Simulation summary

When a film of LiGa(110) [Fd-3m] on HfSiO4(100) [I41/amd] is calculated with r2SCAN+rVV10, the shortest interatomic distance across the interface is 1.85 Å and the interface dipole is 0.12 eV. When a film of Pt(100) [Fm-3m] on Co3O4(100) [Fd-3m] is calculated with r2SCAN+rVV10, the shortest interatomic distance across the interface is 1.96 Å and the interface dipole is 0.19 eV. We ran r2SCAN+rVV10 on a film of YB4(100) [P4/mbm] on HfGeTe4(010) [Cmc21] and found that its shortest interatomic distance across the interface is 2.21 Å and its interface dipole is -0.51 eV. We ran r2SCAN+rVV10 on a film of Ag(111) [Fm-3m] on YOF(0001) [R-3m] and found that its shortest interatomic distance across the interface is 2.69 Å and its interface dipole is 0.59 eV. When a film of AuSn(10-10) [P63/mmc] on InGaN2(010) [Pmc21] [wurtzite (10-10)] is calculated with r2SCAN+rVV10, the shortest interatomic distance across the interface is 2.15 Å and the interface dipole is 0.09 eV. We ran r2SCAN+rVV10 on a film of CoSn2(110) [I4/mcm] on InGaSb2(001) [P-4m2] [zincblende (100)] and found that its shortest interatomic distance across the interface is 2.44 Å and its interface dipole is 0.11 eV. When a film of PdCu3(100) [Pm-3m] on RuS2(100) [Pa-3] is calculated with r2SCAN+rVV10, the shortest interatomic distance across the interface is 2.26 Å and the interface dipole is 0.24 eV. We ran r2SCAN+rVV10 on a film of Ag2F(01-11) [P-3m1] on MgF2(110) [P42/mnm] and found that its shortest interatomic distance across the interface is 1.98 Å and its interface dipole is -1.45 eV. We ran r2SCAN+rVV10 on Pmmn Ag3Sn(001) on P-4m2 CdZnTe2(001) [zincblende (100)] and found that its shortest interatomic distance across the interface is 2.62 Å and its interface dipole is -0.15 eV. When Cmcm NiB(010) on Fm-3m MgO(100) is calculated with r2SCAN+rVV10, the shortest interatomic distance across the interface is 2.16 Å and the interface dipole is 2.23 eV. When a film of Ta2B(211) [I4/mcm] on InAs(110) [F-43m] is calculated with r2SCAN+rVV10, the shortest interatomic distance across the interface is 2.20 Å and the interface dipole is 0.38 eV. When a film of Nb3B2(100) [P4/mbm] on La2SiO5(010) [P21/c] is calculated with r2SCAN+rVV10, the shortest interatomic distance across the interface is 2.12 Å and the interface dipole is 1.64 eV.